With r2SCAN+rVV10, we obtain for C₂₆H₁₆CuN₄O₄ (space group P1̄) a ΔE_f of -0.09 eV atom⁻¹.
With r2SCAN meta-GGA, we obtain for Mg5In12Sn2 (space group C2/m) a ΔE_f of -0.02 eV atom⁻¹.
Calculations on Ba₄EuPd₃O₁₂ (space group C2/m) with r2SCAN meta-GGA yield a ΔE_f of -1.95 eV atom⁻¹.
Calculations on Rb₃Pd₂O₆ (space group R3̄) with r2SCAN meta-GGA yield a ΔE_f of -1.00 eV atom⁻¹.
With r2SCAN meta-GGA, we obtain for Ra₂GdAmO₆ (space group Fm3̄m) a ΔE_f of -3.10 eV atom⁻¹.
Calculations on ScHfCo10 (space group Pmmm) with r2SCAN meta-GGA yield a ΔE_f of -0.09 eV atom⁻¹.
With r2SCAN+rVV10, we obtain for Na2ThUSe4 (space group P2/m) a ΔE_f of -1.63 eV atom⁻¹.
With r2SCAN+rVV10, we obtain for KLaGeSe₄ (space group P2₁) a ΔE_f of -1.38 eV atom⁻¹.